According to HSE06 hybrid DFT, the Mg_{Pb} defect in β-lead dioxide (25% Mg substitution) (remark: doubtful: the cell isn't fully relaxed) has a computed energy gap between occupied and unoccupied states of 0.000 eV, a total spin magnetic moment of the cell of 2 Bohr magnetons and a largest local spin magnetic moment μ_spin of 0.457 Bohr magnetons.
According to PET-MAD-S 1.6 (machine-learned potential), the (010) surface of Rh2AgZn3 [Cmmm] (19.0 Å film) has a specific surface energy of 1.65 J/m².
At the SevenNet-0 (machine-learned potential) level, As substituting for Ge (next to 4 Ir and 2 Pt) in Ir3PtGe4 [Pm] (1 in 16) shows a substitution energy E_sub of 0.22 eV.
According to r²SCAN+D3(BJ), V substituting for Nb (site 1 of 2) in NbWS4 [Cm] (1 in 6) has an electronic density of states near the Fermi level (within about 0.4 eV) of 0.194 states/eV per atom, a spin polarization near E_F of -44.51 %, a total spin magnetic moment of the cell of 5.239 Bohr magnetons and a largest local spin magnetic moment μ_spin of 1.323 Bohr magnetons.
According to DFT-LDA, a two-dimensional structure of ZrSn3S7Se [Pm, No. 6] (2-layer) has an electron affinity (EA) of 6.11 eV.
According to DFT (PBEsol), strontium nickelate (SrNiO3) [P63mc, No. 186] has an elastic constant C13 of 25.55 GPa, an elastic constant C33 of 214.4 GPa, an elastic constant C44 of 3.71 GPa and a ν (Hill average) of 0.361.
According to HSE06 hybrid DFT, Ru2RhNi2Al5 [P4mm] has an electronic density of states near the Fermi level (within about 0.2 eV) of 0.254 states/eV per atom.
According to DFT (PBEsol), Ag2Ga2SeTe3 [C2, No. 5] has a computed bandgap energy of 0.24 eV.
According to HSE06 hybrid DFT, the Pt_{Ir} defect in IrSn [P-3m1, No. 164] (1-in-18 replacement) (remark: doubtful: it includes the strain energy of another functional's geometry) has a substitution energy E_sub of -0.95 eV.
At the PBE0@PBE level, a (11-20) slab of NaInSe2 [R-3m, No. 166] (film thickness 6.0 Å) shows an ionization potential of 5.72 eV.
At the DFT (PBEsol) level, the Ge_{Si} defect in Zr2Si2TeSe [P4mm, No. 99] (1-in-8 replacement) shows a substitution energy E_sub of 0.11 eV.
According to HSE06 hybrid DFT, the (100) surface of Li2PbGeSe4 [I-42m] (6.8 Å film) has an ionization potential of 6.58 eV.
According to DFT-LDA, Cu4Sn2Te5S [P1] has an electronic density of states near the Fermi level (within about 0.4 eV) of 0.265 states/eV per atom.
According to r2SCAN meta-GGA, MgZrIrAl [F-43m, No. 216] has a lattice parameter along the a axis of 6.420 angstrom.
At the OFR2 level, the neutral As_{Se} defect in Sn4AsSeS2 [P2/m, No. 10] (32-atom host supercell, chemical potentials taken from the elemental phases) (remark: doubtful: it includes the strain energy of another functional's geometry) shows a formation energy E_f of 0.81 eV.
At the revTPSS level, HP3-silicon disulfide shows a formation energy of -0.67 eV/atom. When SiS2 (Ibam) is measured, the formation enthalpy is -250.6 kJ/mol (298 K).
At the WC level, W2MoSi5C8 [R3m] shows an electronic density of states near the Fermi level (within about 0.4 eV) of 0.337 states/eV per atom.
According to DFT (PBEsol), Ge2Te3 [R-3m, No. 166] has a lattice parameter along the a axis of 3.977 angstrom, a c-axis lattice parameter of 28.61 angstrom, a density of 6.713 g/cm^3, an avg. NN distance r_NN of 2.824 angstrom and a minimum atomic pair distance r_min of 2.794 angstrom.
At the r2SCAN meta-GGA level, the (010) surface of Hf2WTiO8 [Imm2] (10.1 Å film) shows a work function of 3.88 eV.
At the DFT (PBEsol) level, the (10-10) surface of Mg3Y2Cu [P63/mmc] (15.2 Å film) shows a specific surface energy of 0.98 J/m².
At the DFT (PBEsol) level, MgY2Sc [P4/mmm] shows an elastic constant C13 of 40.75 GPa, an elastic constant C33 of 48.05 GPa, an elastic constant C44 of 34.71 GPa, a ν (Hill average) of 0.312, a longitudinal sound velocity v_l (polycrystalline) of 4.273 km/s and a polycrystalline shear wave velocity of 2.233 km/s.
According to r²SCAN+rVV10, a (100) slab of BaLaSi2 [Cmcm, No. 63] (film thickness 6.8 Å) has a work function of 3.13 eV.
According to N12, the (101) surface of La2Cu2Ga [P4/mbm] (7.0 Å film) has a specific surface energy of 1.08 J/m².
At the mBEEF level, Ti2Ge [P31m] shows an electronic density of states near the Fermi level (within about 0.4 eV) of 0.685 states/eV per atom.